According to TASK, an O vacancy with added 2 H near the interface of SiO2 on the polar faces of 4H-SiC (model 3) (in a-SiO₂ 0.8 Å from interface 1, the Si-face 4H-SiC(0001)/a-SiO₂ interface) (remark: one site in one model; a metastable level in HSE06; the same calculation in HSE06 missed its lab check) has a thermodynamic charge-state transition energy (+2/+1) measured from the valence band top of 4H-SiC of 1.08 eV. At the HSE level, the C interstitial near the Al₂O₃/4H-SiC(0001) interface (3.1 Å into the amorphous Al₂O₃ from interface 1, the Si face, (0001), of 4H-SiC against Al₂O₃, bonded to 1 Al + 2 O at charge +2, bonded to 4 Al at charge -4) (remark: one site in one model; a metastable level; includes a wider rearrangement of the stack; its depth differs with its charge; this method missed its lab check) shows a thermodynamic charge-state transition energy (-1/-2) measured from the valence band top of 4H-SiC of 2.02 eV, an E_C − E(-1/-2) for 4H-SiC of 1.12 eV, an ε(-1/-2) − E_VBM, a-Al₂O₃ of 3.92 eV and an energy from the -1/-2 transition level up to the amorphous Al₂O₃ CBM of 1.52 eV.